MgLa2Al(110) slab (space group P4/mmm), 5.3 Å thick layer / r2SCAN / surface energy 0.83 J m⁻²
PtPdSn4 (space group P4/mmm), neutral interstitial palladium, 24 atoms per supercell / r2SCAN / electronic DOS in a window of about ±0.4 eV centered on the Fermi energy 0.382 states/eV per atom